{"formula": "BaCaSn", "sg": "Pnma", "xc": "r2SCAN+rVV10", "shear modulus [GPa]": 20, "Young's modulus [GPa]": 50}
{"formula": "Cu1 Hf4 N3", "sg": "R-3m, No. 166", "xc": "r²SCAN", "shear modulus [GPa]": 117, "Young's modulus [GPa]": 296}
{"formula": "Cu2 In1 La2", "sg": "P4/mbm, No. 127", "xc": "r2SCAN+rVV10", "shear modulus [GPa]": 22, "Young's modulus [GPa]": 59}
{"formula": "Al5 Co1 Mn1", "sg": "Cmcm, No. 63", "xc": "r²SCAN", "shear modulus [GPa]": 79, "Young's modulus [GPa]": 193}